* Rb2RhCo2S4 [Fmmm], (110) surface, t_film = 7.4 Å: r²SCAN max. atomic spin moment ms 1.755 Bohr magnetons
* K4PbF6 [R-3c], neutral K vacancy defect (Vac(K)) (8-fold site), calculated in a cell of 44 atoms: GGA-PBEsol (remark: doubtful: the cell's symmetry or starting geometry may have kept it from a lower structure) max. atomic spin moment ms 0.093 Bohr magnetons
* FePd8 [I4/mmm], neutral Pd vacancy defect (Vac(Pd)) (next to 1 Fe and 11 Pd), calculated in a cell of 27 atoms: HSE max. atomic spin moment ms 3.849 Bohr magnetons
* Pb2TaRuO6 [R-3], (11-20) surface, t_film = 8.5 Å: r2SCAN+rVV10 max. atomic spin moment ms 0.692 Bohr magnetons
* MnFe3Co [Imm2]: HSE (remark: doubtful: the result may owe much to the strain of another method's geometry) max. atomic spin moment ms 3.522 Bohr magnetons
* NaLiCuF6 [P312], (11-20) surface, 5.0 Å film: r²SCAN max. atomic spin moment ms 0.545 Bohr magnetons
* TiClI2 [Cmcm]: r2SCAN+D3(BJ) max. atomic spin moment ms 0.872 Bohr magnetons
* CuP2O4H4 [P21/c]: rVV10 max. atomic spin moment ms 0.660 Bohr magnetons
* Ba3Cr2S6 [R-3c]: r2SCAN+rVV10 (remark: not the ground state) max. atomic spin moment ms 2.988 Bohr magnetons
* Sr3CaFe4O12 [Amm2]: HISS max. atomic spin moment ms 3.743 Bohr magnetons
* Ga2V2O7 [C2/m], (010) surface, t_film = 4.3 Å: HSE max. atomic spin moment ms 0.869 Bohr magnetons
* H4MnO2Cl2 [C2/m], neutral H vacancy defect (Vac(H)), calculated in a cell of 36 atoms: GGA-PBEsol (remark: not the ground state; doubtful: two programs disagree under PBEsol) max. atomic spin moment ms 4.459 Bohr magnetons